Simulation summary

* unpassivated TiN(100) surface, reaction RuO4 → RuO3* + O* (dissociative adsorption), 1.16 nm² cell: r2SCAN+rVV10 (remark: other bonds change too; the saddle covers only a later part of the step) Bader charge of the reacting Ti atom at the transition state 1.92 e, Bader charge of the reacting Ru atom at the transition state 1.09 e, Bader charge of the reacting O atom at the transition state -1.08 e